Calculated properties

formula & symmetry & system & method & remark & result \\
\hline
monoclinic O2Zr & - & Mg–F defect pair (Mg_Zr–F_O), charge 0, spin 1/2, on the O site with 3 Zr at a mean 2.09 Å, about C1 symmetry, nucleus: F with 1 Mg at 2.06 Å and 2 Zr at 2.16 to 2.26 Å, part of the defect, 2.74 Å from the atom with the most spin & r2SCAN on HSE06 geometries & this charge is never the stable one & spin-up minus spin-down electron count in the atom's Voronoi cell 0.002 electrons \\
diffusion of the pair of substitutional P and a vacancy on Si sites in bulk fluorite NiSi2 & - & - & r²SCAN & not checked against measurements & migration barrier Em 1.47 eV \\
the reaction CHCCHCO* → CHCCH* + CO* on Rh(100) & - & - & harmonic transition-state theory on optB88-vdW//rev-vdW-DF2 & the same calculation in rev-vdW-DF2 missed its lab check on barriers & base-10 logarithm of the forward reaction rate constant in s⁻¹ at 200 °C 6.2; base-10 logarithm of the forward reaction rate constant in s⁻¹ at 300 °C 7.4; base-10 logarithm of the forward reaction rate constant in s⁻¹ at 400 °C 8.3; base-10 logarithm of the per-site reverse rate constant in s⁻¹ at 300 °C and unit coverages 0.9; log10 of the reactive sticking coefficient at 300 °C 0.0 \\
bare 4H-SiC(11-20) & - & surface C atom (bonded to C and 2 Si; 0.5 Å above the adsorbate-free surface's top heavy atom) beside adsorbed atomic O, θ = 0.93 nm⁻² & HSE06 ΔSCF on r2SCAN+rVV10 geometries & a bond of the surface opens & EB(C 1s) (adsorbate-free surface E_vac = 0, calibrated to one experimental line) 288.07 eV; C 1s chemical shift referenced to the substrate's own C 1s line 0.18 eV \\
gas-phase ion-pair formation e⁻ + GaCpMe2 → GaMe2⁺ + Cp⁻ + e⁻ & - & - & CCSD(T)//ωB97X-D3(BJ) & not checked against measurements & 0 K thermochemical threshold energy 7.18 eV \\
monoclinic HfO2 & P21/c, No. 14 & La–C defect pair (La_Hf–C_O), O site in a shell of 3 Hf, mean radius 2.08 Å, charge states +2 and +1 with net moments of 1 μB and 2 μB respectively, the +1 state being metastable & r²SCAN & it has rearranged away from the named sites; one charge is never the lowest (negative U); a lower electronic state was found; the host also self-traps holes; from an extrapolated curve; such barriers missed their lab check, and real ones can be far lower & classical hole trapping barrier from configuration-coordinate potential energy curves, defect charge +1 before capture 1.40 eV \\
α-cristobalite SiO2(101) slab bearing 4.9 single silanols (≡Si-OH) per square nanometer of surface & - & band of the O-H stretch of hydrogen-bonded OH bonded to Si (2 modes per cell) at the reacting site before the step B-O-H* + HfCl4 → B-O-HfCl3* + HCl (earlier: BCl3 binds at O-H and loses Cl as HCl, then H2O replaces the grafted group's Cl with OH, releasing HCl (twice)), lateral cell size 1.6 nm² & rev-vdW-DF2 & not checked against measurements & out-of-plane IR intensity per cell 160 km/mol \\
Pca2₁ Hf0.5Zr0.5O2 with 3.12% Ba on cation sites, compensated by vacancies on 1.56% of O sites & - & (111)-oriented film at +1% epitaxial strain, biaxial, one Zr16Hf15BaO63 special quasirandom structure, uniform switching in which polar layers become spacers and vice versa & r2SCAN+rVV10 & this method missed its lab check; another path to the same state is lower; real films switch at far lower fields & ideal coercive field from the steepest point of the switching energy profile, forward 13.2 MV/cm; intrinsic coercive field from max. dE/dP along the path, backward switching 10.7 MV/cm \\